Computed values

bare monoclinic ZrO2(-111), surface O atom (bonded to 3 Zr, and to C of the adsorbate; 0.4 Å below the adsorbate-free surface's top heavy atom) beside reacted hexafluorobutadiene (split into C4F4 (on O and Zr) and 2 × F (on Zr)), coverage 0.75 per nm² by r2SCAN+rVV10 (remark: other products may be lower) → O-Zr bond length (min) 2.33 angstrom, longest O-Zr bond distance 2.44 angstrom, interatomic distance of the O-C bond (substrate to adsorbate) 1.35 angstrom